Calculated properties

HfSiO4 (I41/amd), vanadium (V, which isn't a vacancy) on Hf's site, net spin 0 μB at charge +1 and 1 μB at charge 0
functional: r2SCAN meta-GGA
remark: this method missed its lab check
(+/0) defect level above the top of the valence band: 1.01 eV
(+/0) defect level below the bottom of the conduction band: 4.99 eV

tetragonal SrTiO3, molybdenum-for-titanium substitution, charge +1, spin 1/2, about C1 symmetry, nucleus: Ti with 6 O at 1.89 to 2.02 Å, 3.92 Å from the atom with the most spin
functional: PBEsol on HSE06 geometries
remark: hardly checked against measurements for such a metal; some of the distortion may be the host's own
isotropic HFCC of titanium-47: 2.88 MHz
A_dip(⁴⁷Ti) (A∥ = A_iso + 2A_dip): 1.04 MHz

(101)-oriented alpha-cristobalite SiO2 with 4.9 Q3 Si-OH surface sites per nm², band of the Si-O stretch of OH bonded to Si (mixed with the motion of the slab's own bonds; the lower in wavenumber of 2 such; one mode per cell) at the reacting site after the step O-SiMe3* + ZrCl4 → O-ZrCl3* + SiMe3Cl (earlier: SiMe3(NMe2) binds at O-H and loses NMe2 as HNMe2), simulation cell of 1.6 nm²
functional: r2SCAN+rVV10
remark: the product may have lower forms
average bond length for the stretching mode: 1.633 angstrom
longitudinal Cartesian force constant between the bonded atoms: 25.5 eV/Å²
contribution of the assigned motion to the band: 73 %

isolated slab with 6 metal-atom layers built from bulk ferroelectric Pca21 Hf0.5Zr0.5O2 in the (001) orientation, polar axis c, Hf and Zr in alternate planes, 1×2 cell, with 2 × (OH⁻ added on the positive face and H⁺ added on the negative face), doped with 1 La for Hf and 1 F for O per 53 Å² cell, dopants in the outermost cation layer at the polarization's negative face
functional: r2SCAN+rVV10
remark: not checked against measurements
ΔE_sol for host + hexagonal La2O3 + HF → La-doped host + monoclinic HfO2 + H2O: -2.832 eV per La

bare C54-TiSi2(001), C atom (in C4H10N; bonded to 3 H and C, and to Ti of the surface) of reacted Ta(NtBu)(NEt2)3 (split into C12H29N3Ta (on Si and Ti) and C4H10N (on Si and Ti)), coverage 0.64 per nm²
functional: PBEsol ΔSCF on r2SCAN+rVV10 geometries
remark: not checked against measurements; the thin slab distorts; the surface is metastable, as it has a lower form; other products may be lower
core-level C 1s binding-energy shift (relative to C bonded to 3 H and C in gaseous Ta(NtBu)(NEt2)3, a mean over 6 such atoms, after adding the adsorbate-free surface's work function): -0.97 eV

sapphire (Al2O3), complex formed by a hafnium-for-aluminum substitution and a nitrogen-for-oxygen substitution, charge -1, spin 1/2, about C1 symmetry, nucleus: Al with 6 O at 1.85 to 2.00 Å, 3.46 Å from the atom with the most spin
functional: DD-PBE0 on HSE06 geometries
remark: the isotropic part lacks core polarization
²⁷Al isotropic hyperfine coupling constant: 22.8 MHz
²⁷Al dipolar hyperfine coupling b (A∥ = a_iso + 2b): 1.31 MHz

indium gallium oxide (amorphous, 1 In per 1 Ga), O atom (bonded to 2 In and 1 Ga; 3.41 Å from the defect) at an O vacancy (charge +2; the missing O was bonded to 1 In and 2 Ga; nearest metals In at 2.4 Å, Ga at 2.9 Å, In at 3.3 Å, Ga at 3.4 Å and Ga at 3.5 Å)
functional: LAK on r2SCAN geometries
remark: such values missed their lab check; a learned potential made the glass; includes a lasting rearrangement of the glass
¹⁷O C_Q: 5.75 MHz

amorphous multicomponent oxide with In, Ga and Zn cations in a mole ratio of 10:1:1, 105 O atoms, melt-quench model no. 6, without defects
functional: r2SCAN meta-GGA
remark: not checked against measurements; a learned potential made the glass
initial-state contribution to the oxygen 1s binding-energy shift, averaged over the 8 sites bonded to 2 indium and 1 gallium atoms and referenced to the average of all oxygen sites: -0.05 eV
initial-state contribution to the oxygen 1s binding-energy shift, averaged over the 3 sites bonded to 2 indium and 2 zinc atoms and referenced to the average of all oxygen sites: -0.13 eV
O 1s XPS binding energy shift from the all-O average (initial-state approximation, mean of the 22 sites coordinated to 3 In): -0.30 eV
initial-state contribution to the oxygen 1s binding-energy shift, averaged over the 10 sites bonded to 3 indium and 1 gallium atoms and referenced to the average of all oxygen sites: 0.22 eV
initial-state contribution to the oxygen 1s binding-energy shift, averaged over the 15 sites bonded to 3 indium and 1 zinc atoms and referenced to the average of all oxygen sites: 0.13 eV
O 1s XPS binding energy shift from the all-O average (initial-state approximation, mean of the 40 sites coordinated to 4 In): 0.08 eV

reaction Ni(CH2CHCH2)(Cp)* → Ni(cyclo[CCHCHCHCH])(CH2CHCH2)* + H* on Ni/Si-terminated NiSi(111) precovered with 2.6 Si per nm², A = 1.16 nm²
functional: rev-vdW-DF2
remark: this method missed its lab check on clean surfaces' barriers; it binds differently on the clean surface
transition-state destabilization relative to the clean surface, both energies referenced to the gas (positive = less stable): 0.38 eV

m-HfO2, complex formed by a fluorine-for-oxygen substitution and a titanium-for-hafnium substitution, charge -1, spin 1, on the O site with 3 Hf at a mean 2.08 Å, about C1 symmetry, nucleus: O with 3 Hf at 2.10 to 2.19 Å and 1 Ti at 2.23 Å, 2.23 Å from the atom with the most spin
functional: r2SCAN on HSE06 geometries
remark: the sign means little, as η is near 1
¹⁷O NQCC: 0.49 MHz

AlAs (F-43m), in shear on (001) along [100], other stresses relaxed
functional: RPBE
remark: the same calculation in r2SCAN missed its lab check
theoretical shear strength at the first true-stress peak: 12.0 GPa

amorphous multicomponent oxide with In, Ga and Zn cations in a mole ratio of 5:1:6, O atom (bonded to 2 In, 1 Ga and 1 Zn at 1.94 to 2.22 Å), melt-quench model no. 5, without defects
functional: r2SCAN meta-GGA
remark: such values missed their lab check; a learned potential made the glass
¹⁷O C_Q: 2.72 MHz
asymmetry parameter η of the electric field gradient tensor: 0.66

amorphous multicomponent oxide with In, Ga and Zn cations in a mole ratio of 4:2:3, O atom (neighbours Ga at 1.83 Å (which has 3 O), In at 2.11 Å (6 O), In at 2.14 Å (4 O); 2.7 Å from the defect) at an O vacancy with one H 3.5 Å away (charge 0; as H on metal; the missing O was bonded to 1 In, 1 Ga and 2 Zn; the metals nearest to the vacant site are In at 1.7 Å, In at 2.2 Å, In at 2.3 Å, Zn at 2.9 Å and Ga at 3.4 Å)
functional: LAK on r2SCAN geometries
remark: a learned potential made the glass; this form is never the stable one in HSE06
s contribution to the local spin moment in the PAW sphere: 0.004 electrons
p contribution to the atom's net spin in its projector augmented-wave (PAW) sphere: 0.039 electrons

anatase TiO2 with 1 In for Ti and 1 interstitial Li in 16 formula units, lowest arrangement found, stress-free, space group Pm
functional: DD-PBE0 on r2SCAN+rVV10 geometries
remark: not checked against measurements; functionals give different space groups
theoretical bandgap: 3.46 eV

vapor-phase ligand metathesis of MoO2I2 with TiCl4 giving MoO2ClI and TiCl3I
functional: r2SCAN-D4//ωB97X-D3(BJ)
remark: not checked against measurements
ΔH of reaction at 298 K: 9.9 kJ/mol

c-BN, iron-for-boron substitution, charge -1, spin 2, about D2d symmetry, nucleus: N with 4 B at 1.54 to 1.57 Å, 3.99 Å from the atom with the most spin, mean of 8 alike
functional: HSE06 hybrid DFT
¹⁴N isotropic hyperfine coupling constant: 0.83 MHz
¹⁴N anisotropic hyperfine constant b (A∥ = a + 2b): 0.16 MHz
CQ(¹⁴N): -0.52 MHz
ηQ: 0.03
net spin within the atom's Voronoi cell: 0.006 electrons
atomic s spin population ρs (PAW sphere): 0.001 electrons

indium gallium oxide (amorphous, 1 In per 2 Ga), O atom (bonded to 2 In and 1 Ga; 2.41 Å from the defect) at an O vacancy (charge +2; the missing O was bonded to 2 In and 2 Ga; nearest metals In at 2.0 Å, Ga at 2.3 Å, Ga at 2.4 Å, In at 2.5 Å and In at 3.5 Å)
functional: r2SCAN meta-GGA
remark: such values missed their lab check; a learned potential made the glass; the sign means little, as η is near 1
¹⁷O C_Q: 5.26 MHz
asymmetry parameter η of the electric field gradient tensor: 0.97

entrance-channel complex of the gas-phase AlH(CH3)(OH) + H2O → AlH(OH)2 + CH4 protolysis, spin-zero state
functional: ωB97M-V//ωB97X-D3(BJ)
remark: not checked against measurements
relative enthalpy ΔH at 298 K (isolated reactants taken as zero): -74.6 kJ/mol

Mn-substituted InGaZnO4 (R3m, 11.1% of the Zn sublattice, 1.4×10²¹ cm⁻³), Ga/Zn layer-ordered crystal, charge-neutral dopants repeated periodically, cell at the pristine-host r2SCAN lattice, dopant site symmetry m (Cs)
functional: r2SCAN meta-GGA
remark: not checked against measurements; the cell's shape limits the site symmetry
mean nearest-neighbour distance of manganese: 2.050 angstrom
shortest nearest-neighbour bond length at the manganese atom: 2.021 angstrom
longest Mn nearest-neighbor bond length: 2.059 angstrom
shift of Mn away from its nominal lattice site: 0.03 angstrom
average nearest-neighbor distance of the replaced atom in the undoped crystal: 1.987 angstrom

InSb (F-43m) at a substitutional Si doping level of 4.5×10²⁰ cm⁻³ (In-site dopant fraction x = 3.12%), ordered neutral dopants, r2SCAN+rVV10 lattice parameters of the pristine host, spin-orbit coupling neglected
functional: r2SCAN meta-GGA
remark: not checked against measurements; the doped cell's gap is inverted
root-mean-square matrix element for electron scattering by dopants, multiplied by the cell volume, at wavevector transfer 0.83 Å⁻¹ and 0.74 eV from the band edge: 230 eV Å³

Ir (Fm-3m), randomly distributed substitutional Ti on Ir sites, 5.8 defects per 100 lattice sites
functional: DFT (PBEsol)
typical dNN(Ti–Ti): 3.47 angstrom
typical distance d(Ti–Ir) to the closest Ir atom: 2.65 angstrom
typical dNN(Ir–Ir): 2.69 angstrom

CuAl2 (I4/mcm), Mn-N pair (Mn on Cu's site and interstitial N), θ phase structure, 96-site supercell, 3.87 Å apart, sharing 1 host neighbour, N beside 4 Al
functional: r2SCAN meta-GGA
remark: the functionals find different magnetic states
Mn site moment, m(Mn): 2.73 μB
N site moment, m(N): 0.01 μB

indium gallium oxide (amorphous, 2 In per 1 Ga), O atom (bonded to 3 In and 1 Ga; 2.97 Å from the defect) at interstitial H (charge +1; as a hydroxyl; nearest metals In at 2.5 Å, In at 2.7 Å, Ga at 2.7 Å, In at 2.7 Å and In at 2.9 Å)
functional: r2SCAN meta-GGA
remark: such values missed their lab check; a learned potential made the glass
¹⁷O C_Q: -2.10 MHz
asymmetry parameter η of the electric field gradient tensor: 0.74

N_O centre near the interface of Al2O3-capped Al0.25Ga0.75N(0001), amorphous Al2O3 on Al0.25Ga0.75N(0001) (Ga face), interface no. 1, 4.7 Å from the interface into the Al2O3, site with 3 Al nearest neighbours
functional: HISS
remark: one site in one model; one charge is only metastable; the glass itself may hold the carrier; includes a wider rearrangement of the stack; the same calculation in HSE06 missed its lab check
+3/+2 trap level above the Al0.25Ga0.75N valence band edge: -0.29 eV